* Ir(hfac)(CO)$_{2}$ adsorbed on Ir(100), hfac: hexafluoroacetylacetonate: rev-vdW-DF2 longest C-C bond length in the adsorbate 1.56 Å, longest intra-adsorbate C-F bond length 1.36 Å